Calculated properties

Calculations on the initial uptake of Mo(CO)6 after the inhibitor thiophene (100 Pa; a layer with a one-molecule gap in each cell wherever it stays) on bare W(110) versus amorphous Si3N4 with 4.3 NH2 and 4.3 NH per nm² (precursor at 10 Pa) with transition-state theory on rev-vdW-DF2//r2SCAN+rVV10 (no better than guessing on published processes) (remark: this method missed its lab check on sticking probabilities; first steps on ideal surfaces, not a film's selectivity; one patch of a glass that a learned potential made; the slab has a lower form; this approach missed its lab check on selectivity; uptake on W(110) may be too high) yield a log10 of the uptake rate on W(110) over that on Si3N4 (150 °C) of 13.2, a log10 of the uptake rate on W(110) over that on Si3N4 (250 °C) of 11.5 and a log10 of the uptake rate on W(110) over that on Si3N4 (350 °C) of 10.3.
With DFT (LDA), we obtain for w-Al₀.₇₅Sc₀.₂₅N with 6.25% Hf and 2.08% compensating vacancies on the cation sublattice ((0001) film, -2% biaxial strain, one Al₃₂Sc₁₂Hf₃N₄₈ SQS, single-domain) (remark: not checked against measurements) a piezoelectric constant e33 of 2.54 C/m², a piezoelectric constant e31 of -0.78 C/m², a piezoelectric constant e15 of -0.38 C/m² and a piezoelectric constant e31,f of a clamped film of -2.31 C/m².
With RPBE//rev-vdW-DF2, we obtain for cyclo[C(CH(CH₃)₂)CH₂CH₂CH(CH₃)CHCH]* → cyclo[C(CH(CH₃)₂)CH₂CH₂C(CH₃)CHCH]* + H* on Ru(101̄1) (remark: not checked against measurements) a reaction energy (each species adsorbed separately) of -0.32 eV.
With DD-PBE0 on HSE06 geometries, we obtain for V_In-V_O in IGZO (space group P2/m) (Ga and Zn ordered in rows, charge 0, spin 1/2, on the In site with 6 O at a mean 2.19 Å and the O site with 3 In and 1 Zn at a mean 2.12 Å, about Cs symmetry, nucleus: Ga with 5 O at 1.86 to 2.22 Å, 4.61 Å from the atom with the most spin, mean of 2 alike) (remark: the isotropic part lacks core polarization) an isotropic ⁶⁹Ga hyperfine coupling a of -2.65 MHz and an axial ⁶⁹Ga hyperfine coupling b (A∥ = a + 2b) of 0.26 MHz.
With B2GP-PLYP-D3(BJ)//ωB97X-D3(BJ), we obtain for the gas-phase dissociative ionization e⁻ + Al(NEtMe)3 → Al(NEtMe)2 + NEtMe⁺ (rearranged) + 2 e⁻ (remark: not checked against measurements) a thermochemical threshold energy at 0 K of 9.10 eV.
Calculations on the reaction GeH3* → GeH2* + H* (decomposition of an adsorbed fragment; the group's H moves to a surface Si atom that is three or more bonds from its site, and its Ge atom bonds to a surface Ge atom that is two bonds from its site) at the two atoms of one dimer (Si-GeH3 and Si-H) on otherwise bare Si(001)-2×1 with one Ge atom in the nearest like top site that isn't bonded to the site (surface cell area 2.36 nm²) with r2SCAN+rVV10 (remark: a bare dimer is flat rather than buckled in some state) yield a length of the new H-Si bond in the product of 1.49 Å and a length of the new Ge-Ge bond in the product of 2.52 Å.
With LAK on r2SCAN geometries, we obtain for a Ga atom (bonded to 4 O at 1.82 to 1.92 Å) in amorphous In-Ga-Zn oxide (In:Ga:Zn = 1:3:6) (defect-free, quenched sample 1) (remark: such values missed their lab check; a learned potential made the glass) a quadrupole coupling C_Q of ⁷¹Ga of 26.6 MHz.
With r2SCAN ΔSCF, we obtain for a Zn atom (neighbours O at 1.92, 1.95, 2.07 and 2.09 Å; nearest metal Ga at 2.83 Å) in amorphous ternary oxide containing gallium and zinc in a mole ratio of 2 to 1 (defect-free, melt-quenched sample 1) (remark: not checked against measurements; a learned potential made the glass) a core-level Zn 2p binding-energy shift (relative to its element's mean in the defect-free film) of 0.11 eV.
With PBEsol ΔSCF on r2SCAN geometries, we obtain for C_Al-C_O in α-alumina (space group R3̄c) (charge -3, atom: C with 1 C at 1.25 Å and 3 Al at 1.96 to 2.11 Å, part of the defect) (remark: such values missed their lab check; less sure, as charge may have moved towards the hole) a core-level C 1s binding-energy shift (relative to C on Al's site at charge +1) of -10.26 eV.
With TASK on r2SCAN geometries, we obtain for 4H-SiC (P63mc) with Ge on 2.08% of the C sites (1.0×10²¹ cm⁻³) (periodic array of neutral dopants, site beside 4 Si (quasi-cubic), at the undoped r2SCAN lattice, site symmetry 3m, no spin-orbit coupling) (remark: the same calculation in HSE06 missed its lab check; another form is close in energy, and other methods may prefer it; other states lie between the host-like edges) a calculated change in the band gap on doping (between the host-like band edges) of -0.347 eV.
With r2SCAN+rVV10, we obtain for the reaction Si-N + NH3 → Si-NH2 + H-N of one molecule with one Si-N bond in glassy Si₃N₄ (for one 1.74 Å Si–N linkage taken as typical, its attacked Si starting with 4 bonds to N and its outgoing N with 3 to Si at 109° and 130° to the linkage, once the molecule has reacted) (remark: a learned potential made the glass; other bonds change too; the attacked bond doesn't fully break) a distance from the attacked Si to the leaving N of 1.88 Å, a distance from the attacked Si to the molecule's N of 1.95 Å, a distance from the molecule's N to the transferred H of 3.47 Å and a distance from the leaving N to the transferred H of 1.05 Å.
Calculations on a Si atom (bonded to 3 C at 2.00 to 2.02 Å; 0.0 Å from the defect's centre; 0.4 Å into the 4H-SiC from the interface at the Si face (0001) of 4H-SiC) at a Si dangling bond (backed by three C) (charge -1; 0.4 Å into the 4H-SiC from the interface at the Si face (0001) of 4H-SiC) in a stack of model 3 of SiO₂ on polar 4H-SiC surfaces with r2SCAN ΔSCF on HSE06 geometries (remark: atoms' shifts narrowly missed their lab check; one small model of the interface; the frozen core made Si's shifts 12% too large in test molecules) yield a core-level Si 2p binding-energy shift (relative to the same atom without the defect) of -2.13 eV.
Calculations on an isolated pair of neutral Co and As atoms (lowest electronic state found, classical scattering by the repulsive part of the potential, As striking Co at rest, by laboratory energy) with scalar-relativistic r2SCAN (remark: not checked against measurements) yield a nuclear stopping cross section (at 227 eV) of 401 eV Å², a nuclear stopping cross section (at 681 eV) of 768 eV Å², a nuclear stopping cross section (at 2271 eV) of 1370 eV Å² and a nuclear stopping cross section (at 6814 eV) of 2080 eV Å².
With PBE0-D3(BJ), we obtain for the gas-phase reaction Al(CH2CHCH2)(CH3)2 → Al(CH3) + CH3CH2CHCH2 (remark: the same calculation in ωB97M-V missed its lab check on main-group barriers) an activation enthalpy at 298 K (one step) of 233.9 kJ/mol and an activation entropy at 298 K and 1 bar (one step) of -28 J/(mol K).
Calculations on GaNiLu (space group Pnma) (geometry optimized at the r²SCAN level, axis convention b < a < c) with LAK + Boltzmann transport with a constant mean free path (remark: the same calculation in r2SCAN missed its lab check; so anisotropic that a polycrystal's value can lie far from the mean) yield an apparent carrier density from the size of the mean Hall coefficient at 295 K of 2.23 ×10²² cm⁻³ and a Hall mobility at 295 K per nm of mean free path of 1.90 cm²/(V s).
Calculations on the gas-phase dissociative ionization e⁻ + RuMeCl2 → RuCl2⁺ + CH3 + 2 e⁻ with r2SCAN-D4//ωB97X-D3(BJ) (remark: not checked against measurements) yield a thermochemical threshold energy at 0 K of 11.38 eV.
With PBE0-D3(BJ), we obtain for gaseous SiH2(NMe3) a dipole moment of 5.20 D, a HOMO energy of -5.13 eV, a calculated HOMO-LUMO gap of 4.66 eV, a zero-point energy of 364.9 kJ/mol, a standard entropy at 298 K of 341 J/(mol K) and a harmonic wavenumber of the strongest infrared band of 1986 cm-1.
With harmonic transition-state theory on r2SCAN+rVV10//rev-vdW-DF2, we obtain for H₂O* + O* → 2 OH* on the Co/Si-terminated CoSi(100) surface (remark: the same calculation in rev-vdW-DF2 missed its lab check on barriers; the energy of spin polarization is rev-vdW-DF2's; a lower minimum lies just before the saddle; the slab's lower magnetic state isn't used) a log10 of the forward rate constant in s⁻¹ (200 °C, per site at unit coverages) of 12.2, a log10 of the forward rate constant in s⁻¹ (300 °C, per site at unit coverages) of 12.2 and a log10 of the forward rate constant in s⁻¹ (400 °C, per site at unit coverages) of 12.1.
With r2SCAN with spin–orbit coupling, we obtain for Ta3S2 (space group Aem2) (r2SCAN structure, axes c < a < b) (remark: its Fermi surface is small, so slight doping could change this greatly) a ballistic conductance per area (across the (001) plane) of 0.0234 ×10¹⁵ S/m², a ballistic conductance per area (across the (100) plane) of 0.0271 ×10¹⁵ S/m², a ballistic conductance per area (across the (010) plane) of 0.0119 ×10¹⁵ S/m², a ballistic conductance per area (across the (110) plane) of 0.0257 ×10¹⁵ S/m², a ballistic conductance per area (across the (101) plane) of 0.0261 ×10¹⁵ S/m² and a ballistic conductance per area (across the (011) plane) of 0.0228 ×10¹⁵ S/m².
Calculations on α-cristobalite SiO₂(101) (4.9 single silanols per nm²) with adsorbed HBr (molecularly adsorbed at 0.61 per nm²) with HSE06-D3//r2SCAN+rVV10 (remark: the same calculation in r2SCAN+rVV10 missed its lab check) yield an adsorption energy (negative if bound) of -0.42 eV.
Calculations on wurtzite-structure AlN with 2.08% of its cation sites occupied by B (stress-free, Al₄₇BN₄₈ SQS supercell, one configuration) with DFT-HSE06 (remark: the same calculation in r2SCAN+rVV10 missed its lab check) yield an optical permittivity perpendicular to c of 4.15 and an optical permittivity along c of 4.32.
Calculations on the gas-phase dissociative electron attachment e⁻ + SiCl3(acac) → SiCl2(acac) + Cl⁻ (acac: acetylacetonato) with PBE0-D3(BJ)//ωB97X-D3(BJ) (remark: not checked against measurements) yield a thermochemical threshold energy at 0 K of -0.68 eV.
With RPBE//rev-vdW-DF2, we obtain for an adlayer of tmeda on Ni/Si-terminated NiSi(111) (1.54 nm² cell, tmeda: tetramethylethylenediamine) (remark: not checked against measurements) a mean adsorption energy per adsorbate (negative if bound) (0.6 per nm²) of 0.02 eV, a mean adsorption energy per adsorbate (negative if bound) (1.3 per nm²) of 0.30 eV, a mean adsorption energy per adsorbate (negative if bound) (1.9 per nm²) of 0.19 eV and a mean adsorption energy per adsorbate (negative if bound) (2.6 per nm²) of 0.18 eV.
Calculations on the reaction ZrCl₃(OCH₂CF₃)(g) + e⁻ → ZrCl₃⁺(g) + OCH₂CF₃(g) + 2e⁻ with r2SCAN-D4//ωB97X-D3(BJ) (remark: not checked against measurements) yield a thermochemical threshold energy at 0 K of 12.61 eV.
Calculations on Nb₃SnS₆ (space group P6₃/mcm) (r²SCAN geometry) with HSE06 + Boltzmann transport with a constant mean free path (remark: the same calculation in r2SCAN missed its lab check; so anisotropic that a polycrystal's value can lie far from the mean; numerically unsure, as it hardly conducts in one direction) yield an ordinary weak-field Hall coefficient at 295 K (negative if electron-like) (field along a) of 10.5 ×10⁻¹⁰ m³/C, an ordinary weak-field Hall coefficient at 295 K (negative if electron-like) (field along c) of 15.9 ×10⁻¹⁰ m³/C and an ordinary weak-field Hall coefficient at 295 K (negative if electron-like) (averaged over directions) of 12.3 ×10⁻¹⁰ m³/C.
With binary-encounter-Bethe (BEB) theory on Hartree-Fock orbitals with an ωB97M-V threshold, we obtain for gaseous AlH(nBu) (name: butylhydridoaluminium) (remark: not checked against measurements) a peak total electron-impact ionization cross section of 14.7 Å² and an electron energy at the peak of the ionization cross section of 66 eV.
With r2SCAN+rVV10//rev-vdW-DF2, we obtain for the dissociation of adsorbed CpH into adsorbed Cp and H on Al/Ir-terminated IrAl(110) (remark: the same calculation in rev-vdW-DF2 missed its lab check) an activation barrier from the adsorbed reactant of 1.06 eV and an energy of the transition state relative to the gas-phase reactant of -1.39 eV.
With a mean-field microkinetic model on RPBE//rev-vdW-DF2 (worse than guessing on published processes), we obtain for thermal ALD of Rh on Rh(111) using sequential pulses of Rh(hfac)(CO)₂, NH₃ and H₂ (doses: 10 Pa for 2 s then 100 Pa for 10 s then 100 Pa for 10 s, with 5 s purges, hfac: hexafluoroacetylacetonate) (remark: this model missed its lab check; the model has no sink for the precursor's carbon, so any that stays limits growth; self-limited growth) a net Rh growth per cycle (400 °C) of 0.39 atoms/nm².
Calculations on SiHClI₂⁺(g) dissociating from its rearranged geometry to SiClI₂⁺(g) and H(g) with ωB97M-V//ωB97X-D3(BJ) (remark: not checked against measurements) yield a dissociation energy at 0 K of 1.64 eV.
Calculations on (001) cleavage of titanium aluminide (space group P4/mmm) (L10 structure) with DFT-r2SCAN (remark: this method missed its lab check; r2SCAN probably overstates the clean faces' magnetism; leaves out plastic flow and lattice trapping) yield a Griffith mode-I fracture toughness (lowest over the crack front's directions) of 0.93 MPa m^0.5 and a Griffith mode-I fracture toughness (highest over the crack front's directions) of 0.95 MPa m^0.5.
With transition-state theory on HSE06-D3(BJ)//r2SCAN+rVV10, we obtain for the reaction O-H* + MoO2Cl2 → O-MoO2Cl* + HCl at a full inhibitor layer of butylphosphonic acid (bound by BuPO3H2 + OH* → PC4H10O3* + H2O; 3.4 per nm²) on a-TiO₂ with a surface OH coverage of 4.1 per nm² (supercell area 1.46 nm², p_gas = 10 Pa) (remark: not checked against measurements; a higher saddle may lie on the way; an unconfirmed saddle; one patch of a glass that a learned potential made; the separated products may be too high; with estimated vibrations) a log10 of the net rate per site in s⁻¹, ignoring competing reactions (250 °C) of -20.8, a log10 of the net rate per site in s⁻¹, ignoring competing reactions (400 °C) of -16.4 and a log10 of the net rate per site in s⁻¹, ignoring competing reactions (550 °C) of -13.5.
With harmonic transition-state theory on RPBE//rev-vdW-DF2, we obtain for the surface reaction acac(ads) + O(ads) → CH₃C(O)CHC(CH₂)O(ads) + OH(ads) on Mo(321) (acac: acetylacetonate) a log10 of the forward rate constant in s⁻¹ (200 °C, per site at unit coverages) of 2.6, a log10 of the forward rate constant in s⁻¹ (300 °C, per site at unit coverages) of 4.4, a log10 of the forward rate constant in s⁻¹ (400 °C, per site at unit coverages) of 5.7 and a log10 of the backward rate constant in s⁻¹ (300 °C, per site at unit coverages) of 6.0.